Computed values

PbGe₂I₆ in #148 by HSE -> theoretical minimum direct band gap 2.68 eV
TiVO₃ in #12 by r2SCAN+U with independent particles and r2SCAN+U's gap, at long wavelengths -> static birefringence Δn (IPA) 1.100, independent-particle refractive index in the long-wavelength limit 3.24
Ni₂BeSi(110) surface in #225, without spin polarization by r²SCAN -> work function φ 5.05 eV
TlCu₄S₃ in #123 by r²SCAN -> total magnetic moment per atom 0.00 μ_B/atom
Ba₂CdSe₃ in #62, temperature: 300 by Boltzmann equation in r2SCAN+rVV10 -> isotropic average of the lattice thermal conductivity tensor at 300 K (Boltzmann transport, r2SCAN meta-GGA) 1.40 W/mK, lattice contribution to the thermal conductivity along the least conducting axis at 300 K, calculated by solving the BTE with the r²SCAN functional 1.05 W/mK, ratio of maximum to minimum directional lattice thermal conductivity at 300 K from the Boltzmann transport equation with the r2SCAN functional 1.83, mean phonon Γ/ω (r2SCAN+vdW, 300 K) 1.8 %, proportion of κ_lat due to interband phonon tunnelling at 300 K (r2SCAN with vdW interactions) 10 %
Ba₅Bi₆O₁₈ in #15 by r²SCAN -> average volume per atom 16.5 A^3/atom
BaPrCuFeO5 in P4mm by r2SCAN+U -> bulk elastic modulus 128 GPa
Ti₂WReN₄ in #187 by r²SCAN -> average volume per atom 9.8 A^3/atom
ZnBe₄Se₅ in #119, temperature: 300, grain: 20 by Boltzmann equation in PET-MAD, on a structure that the potential relaxed and DFT didn't -> average phonon thermal conductivity at 300 K from Boltzmann transport with an ML potential 30.01 W/mK, largest principal value of the lattice thermal conductivity tensor at 300 K (machine learning interatomic potential, phonon BTE) 36.19 W/mK, lattice thermal conductivity along the least conductive direction at 300 K (BTE, machine-learned potential) 17.65 W/mK, lattice thermal conductivity anisotropy ratio κ_max/κ_min at 300 K (BTE, machine-learned potential) 2.05, isotropic average of κ_l at 300 K in the absence of isotopic disorder (MLFF-based Boltzmann transport calculation) 37.20 W/mK, mean ratio of phonon linewidth to phonon frequency at 300 K from the Boltzmann equation with MLIP force constants 0.38 %
NbW₂(213) surface in #139 by r²SCAN -> γ_surf 3.42 J/m^2
FeCo7 in P-6m2 by r²SCAN -> largest local moment 2.87 Bohr magnetons, saturation magnetic polarisation J_s 2.03 T, abs((N_↑ − N_↓)/(N_↑ + N_↓)) at E_F 71 %, energy of the lowest non-ferromagnetic order relative to the ferromagnetic state 139 meV per magnetic atom
MoF₃ in #167, temperature: 300 by r2SCAN+U (remark: without scattering by spins) -> maximum directional κ_L at 300 K from the r2SCAN+U phonon Boltzmann transport equation 12.82 W/mK, orientation-averaged κ_ph at 300 K with all elements monoisotopic (Boltzmann transport, r2SCAN with a Hubbard U correction) 9.23 W/mK, BTE-calculated LTC along the a axis at 300 K using r2SCAN+U 7.32 W/mK, lattice thermal conductivity along the b axis at 300 K (BTE, r2SCAN+U) 7.32 W/mK, c-axis lattice thermal conductivity at 300 K from the Boltzmann transport equation with r2SCAN+U 12.82 W/mK